Formula; Symmetry; System; Method; Remark; Result
ordered In0.5Al0.5P; P-4m2, No. 115; As(Al); DD-RSH-CAM; -; "E_ZPL (electron capture, initial charge +1) 1.21 eV; relaxation energy for electron capture in charge state +1 0.21 eV; average phonon energy ⟨ħω⟩ for electron trapping at a defect of charge +1 38 meV; lower bound on the HR factor for electron capture at charge +1 5.5; classical electron capture barrier for charge state +1 1.21 eV; PL peak position for radiative electron capture by the +1 charge state 1.00 eV"
an adlayer of OH on Al/Cu-terminated η2-CuAl(001) (axes b < c < a); -; 1.23 nm² cell; rev-vdW-DF2; "the surface itself rearranges; at best metastable in rev-vdW-DF2; lies above a mixture of thinner and denser layers in rev-vdW-DF2; may be far too high, as forms that rebuild the surface were set aside"; "work function at a coverage of 8.1 per nm² 5.16 eV; adsorbate Bader charge, averaged over the adlayer, at 8.1 adsorbates/nm² -0.85 e; work function at a coverage of 12.2 per nm² 3.67 eV; adsorbate Bader charge, averaged over the adlayer, at 12.2 adsorbates/nm² -0.84 e"
aqueous Si(OSiH3)F2-OSiH3 + OH⁻ reaction (Si–O cleavage, SiO2 cluster model); -; 4 further explicit waters, etchant at 1 mol/L, associative path; LC-ωPBE-D3(BJ)/SMD//B3LYP-D4; "this method missed its lab check; the change with temperature is unreliable"; log10 of the per-bond transition state theory rate in s⁻¹ at 80 °C in 1 M etchant 2.8
Ge(001)–GeO2 interface; -; "interstitial H (charge 0; spin moment 1 μB; 3.7 Å into the amorphous GeO2 from the interface; nearest its centre are H at 0.0 Å, O at 1.0 Å and O at 1.8 Å) in a stack"; PBEsol on HSE06 geometries; "atoms' shifts narrowly missed their lab check; one small model of the interface; the H stays a proton, with its electrons on the stack's own atoms"; "defect-induced initial-state Ge 2p CLS of a single atom at 3.1 Å from the centre of the defect -0.49 eV; defect-induced initial-state O 1s CLS of a single atom at 3.1 Å from the centre of the defect 0.21 eV; defect-induced initial-state Ge 2p CLS of a single atom at 3.2 Å from the centre of the defect 0.20 eV; defect-induced initial-state Ge 2p CLS of a single atom at 3.3 Å from the centre of the defect 0.09 eV; defect-induced O 1s BE shift without final-state effects (mean of 2 atoms 3.3 Å from the defect center) 0.10 eV; defect-induced initial-state O 1s CLS of a single atom at 3.5 Å from the centre of the defect -0.02 eV"
Mg3CdTe4; P-43m; interstitial W, an ordered alloy; DD-RSH-CAM; "a lower state may be missing; spin-orbit coupling matters here, and is left out; less sure for a partly filled d or f shell; a charge may not be stable; this method missed its lab check"; "charge-state transition level (2+/1+) referenced to the VBM 1.85 eV; charge-state transition level (2+/1+) under the CBM 1.50 eV; charge-state transition level (1+/0) referenced to the VBM 2.06 eV; charge-state transition level (1+/0) under the CBM 1.30 eV"
surface reaction Hf(N(CH3)2)(ads) + H(ads) → Hf(ads) + HN(CH3)2(ads) on HfN(100) with Hf/N termination; -; -; harmonic transition-state theory on rev-vdW-DF2; "this method missed its lab check on barriers; the saddle is only one stage's, and another may be higher; DFT didn't follow the whole path"; "log10 of the forward rate constant in s⁻¹ at 200 °C, per site at unit coverages -8.3; log10 of the forward rate constant in s⁻¹ at 300 °C, per site at unit coverages -4.6; log10 of the forward rate constant in s⁻¹ at 400 °C, per site at unit coverages -1.9; base-10 logarithm of the per-site reverse rate constant in s⁻¹ at 300 °C and unit coverages 8.7"
manganese adatom on silver (100); -; -; DFT (PBEsol); the same calculation in r2SCAN+rVV10 missed its lab check on metal adatoms; atomic adsorption energy with respect to the isolated atom (negative means binding) -2.559 eV
a single Fe adatom at a close-packed step of Ni(100); -; -; RPBE; -; "closest Ni contact distance at the base of the step 2.35 angstrom; Bader atomic charge at the step foot 0.37 e; Hirshfeld spin moment, absolute value, at the step's foot 3.26 μB"
rutile-type TiO2–SnO2 superlattice with (101) interfaces; -; 1 and 3 cation planes in turn, stress-free; DFT (LDA); not checked against measurements; energy with respect to 0.25 rutile TiO2 + 0.75 rutile SnO2 73.2 meV per formula unit
Ge-Ge bond breaking in GeH-Ge by HF2⁻ in water, corner site, ten-atom Ge cage with H termination, (111)-face cluster model; -; 3 further explicit waters, etchant at 1 mol/L, direct path with no adduct; LC-ωPBE-D3(BJ)/SMD//B3LYP-D4; "this method missed its lab check; the change with temperature is unreliable; rough, as its top isn't a saddle; ωB97M-V's barriers for Ge and SiGe are far above those from measured etch rates"; log10 of the per-bond transition state theory rate in s⁻¹ at 80 °C in 1 M etchant -15.3
wurtzite gallium nitride; P6_3mc, No. 186; B(Ga)-As(N) pair, charge +2, C1 symmetry, local vibrational mode: the 6th highest of 8, in a phonon gap; DFT (r2SCAN); -; "normalized kinetic energy distribution (KED) weight in the mode for a neighboring N atom 1.55 Å away from the defect's B 0.37; proportion of the vibrational mode's kinetic energy localised on the boron of the defect 0.19; normalized kinetic energy distribution (KED) weight in the mode for a neighboring N atom 1.53 Å away from the defect's B 0.19; normalized kinetic energy distribution (KED) weight in the mode for a neighboring N atom 1.54 Å away from the defect's B 0.07"
interstitial O near the interface of amorphous Al2O3 on amorphous In3GaZn2O8; -; 2.8 Å into the amorphous In3GaZn2O8 from interface 1, bonded to 1 In + 1 O + 1 Zn at charge +2, bonded to 1 Al + 2 In + 1 Zn at charge -2; hybrid DFT (HSE06); "one site in one model; the glass itself may hold the carrier; not converged with the cell's size; its depth differs with its charge; this method missed its lab check; includes rebonding"; ΔQ between the relaxed geometries of charge states 0 and -2 25.9 amu^½ Å
Pb-doped 4H-SiC (P6₃mc, 3.0×10²¹ cm⁻³, 6.25% of Si sites substituted); -; periodic array of neutral dopants, site beside 4 C (hexagonal), at the undoped r2SCAN lattice, site symmetry 3m, no spin-orbit coupling; LAK on r²SCAN geometries; "not checked against measurements; another form is close in energy, and other methods may prefer it"; "dopant-induced shift of the lowest CBM sublevel -0.154 eV; fraction of conduction-band-edge spectral weight in the lowest of the split levels 22 %; doping-induced energy shift of the second level from the bottom of the split CB edge manifold 0.082 eV; spectral weight of the second-lowest CBM-derived level 32 %; doping-induced shift of the third-lowest sublevel of the split conduction band edge 0.382 eV; spectral weight of the third-lowest split conduction-band-edge level 28 %"
reaction MoH2Cp2* → MoHCp2* + H* on Si-terminated tetragonal MoSi2(112) precovered with 7.3 H per nm²; -; 1.65 nm² cell; optB88-vdW//rev-vdW-DF2; "the same calculation in rev-vdW-DF2 missed its lab check on clean surfaces' barriers; the surface itself rearranges; any barrier to entering the layer is left out"; E_a,app (from the gas-phase reactant) -0.80 eV
amorphous SiO2 with 4.1 OH/nm²; -; band of the O-H stretch of weakly hydrogen-bonded OH bonded to Si (2 modes per cell) at the reacting site before the step O-H* + O-MoOCl3* → (O)2MoOCl2* + HCl (earlier: MoOCl4 binds at O-H and loses Cl as HCl), 1.5 nm² cell; r²SCAN+rVV10; "not checked against measurements; one small patch, and a learned potential made the glass"; surface-normal component of the infrared intensity per cell 99 km/mol
anatase TiO2 supercell of 16 formula units with 1 Dy and 1 Ta substituting for Ti; -; lowest arrangement found, stress-free, space group P1, the ideal anatase cell's axes a ≤ b; r²SCAN+rVV10; "not checked against measurements; includes local shifts around the defects"; "polar displacement parallel to a averaged over titanium sites 0.011 angstrom; mean Ti polar displacement along the b axis 0.007 angstrom; average Ti polar off-centering along c 0.003 angstrom"
Hf2Si2O5N2 with an amorphous structure; -; one N2 molecule, at one cell's lowest site, centred 2.4 Å from the nearest atom of the undisturbed glass, closest contact N to Hf 2.51 Å; r²SCAN+rVV10; "not checked against measurements; a learned potential made the glass"; "incorporation energy E_inc (free-gas reference, negative means bound) 0.04 eV; ZPE correction to E_sol 0.06 eV"
the aqueous oxidation of the Si-H bond of SiH(CH3)2-H (a cluster model of hydrogen-rich SiC or SiCO) by H2O2; -; 3 further explicit waters, etchant at 1 mol/L, an alternative to the lowest path found, multistep oxidation; DLPNO-CCSD(T)/CBS//B3LYP-D4 plus ωB97M-V/SMD solvation; this method missed its lab check; free energy of activation ΔG_act (25 °C, max. rise from reactants or any prior minimum) 168.2 kJ/mol
Pca2₁ Hf0.5Zr0.5O2 with 6.25% Mg on cation sites, compensated by vacancies on 3.12% of O sites; -; (111) film at +2% biaxial strain, one quasi-random Hf15Zr15Mg2O62 cell, uniform polarization reversal with oxygen crossing the cation planes, through Pbcm; DFT (PBEsol); "the same calculation in r2SCAN+rVV10 missed its lab check; real films switch at far lower fields"; "forward-switching intrinsic E_c, from the steepest gradient of the energy–polarization path 21.5 MV/cm; intrinsic coercive field from the maximum slope of the switching path, backward 15.8 MV/cm"
surface reaction AlH(CH3)2* → Al(CH3)2* + H* over NiAl(110) (Al/Ni termination) at an acac coverage of 2.4 per nm²; -; 1.64 nm² cell, acac: acetylacetonate; harmonic transition-state theory on r²SCAN+rVV10//rev-vdW-DF2; "the same calculation in rev-vdW-DF2 missed its lab check on clean surfaces' barriers; an adsorbed state may be short-lived"; "log10 k_f(200 °C) in s⁻¹ 13.0; log10 k_f(300 °C) in s⁻¹ 13.1; log10 k_f(400 °C) in s⁻¹ 13.1"
chlorinated α-Al2O3 (0001) surface with 5.1 terminal Cl and 5.1 bridging OH groups per square nanometre; -; reaction O-H* + ZrCp(NMe2)3 → O-Zr(C5H5)(NMe2)2* + HNMe2 (first ligand exchange), 1.37 nm² cell; ωB97M-V//r²SCAN+rVV10; "r2SCAN+rVV10 missed its lab check on barriers; a higher saddle may lie on the way; a lower path may exist; the saddle covers only a later part of the step; the saddle covers only part of the step"; reverse barrier from an intermediate 2.93 eV
wurtzite aluminum nitride; -; S(N)-Hf(Al) pair, charge 0, spin 1, about C3v symmetry, nucleus: N with 3 Al at 1.84 to 1.86 Å and 1 Hf at 2.10 Å, 2.1 Å from the atom with the most spin, mean of 3 alike; hybrid DFT (HSE06); -; local p-channel spin population (PAW-sphere projection) 0.006 electrons
Ta2N (ditantalum nitride); P-3m1, No. 164; free-standing (0001) slab, 2.94 nm thick,, 18 atomic layers, both faces Ta-terminated and cut 1.26 Å above the next N layer, 300 K, current along [1-100]; DFT (r2SCAN); not checked against measurements; "ballistic conductance per unit width G/W 20.6 G₀/nm; conductance per unit cross-section in the ballistic limit 0.545 ×10¹⁵ S/m²; ratio of ballistic conductance per cross-sectional area to that of the bulk 0.771; conductivity ratio σ/σ_bulk assuming equal, constant relaxation times 0.573"
bare Ru(0001); -; band of the antisymmetric C-H stretch of CH3 bonded to O (2 modes per cell) at the reacting site before the step OMe* → O* + CH3* (earlier: OMe is adsorbed alone), 1.0 nm² cell; DFT (PBEsol); not checked against measurements; surface-normal component of the infrared intensity per cell 0.0 km/mol